Mo(110) with adsorbed NH2NH was studied in r2SCAN+rVV10//rev-vdW-DF2 (remark: the same calculation in rev-vdW-DF2 missed its lab check), where its formation energy (against NH3(g) and H2(g)) equals -0.35 eV. Co(0001) with adsorbed CH3N(CH2)CH3 was studied in r2SCAN+rVV10//rev-vdW-DF2 (remark: the same calculation in rev-vdW-DF2 missed its lab check), where its formation energy (against CH4(g), NH3(g) and H2(g)) equals 2.25 eV. Within HSE06 (relaxed in HSE06), Cl on O's site in amorphous In-Ga-Zn oxide (In:Ga:Zn = 10:1:1) (at an O site originally bonded to Ga at 1.86 Å, In at 2.18 Å, In at 2.24 Å, In at 2.28 Å, Fermi level at the conduction band minimum, against ½Cl2 and ½O2) (remark: a learned potential made the glass; not checked against measurements; one site in one model; includes a lasting rearrangement of the glass; the glass itself moved as HSE06 relaxed it) is found to have a formation energy (charge +1) of 1.83 eV. an O vacancy near the interface of amorphous HfO2 on amorphous InGa3Zn2O8 (5.0 Å into the amorphous InGa3Zn2O8 from interface 1, at a site bonded to 2 Ga + 1 Zn, Fermi level at the VBM of amorphous InGa3Zn2O8, against O2 molecules) was studied in DFT-r2SCAN (remark: one site in one model; not checked against measurements), where its formation energy (charge +1) equals 2.29 eV and its formation energy (charge 0) equals 3.87 eV.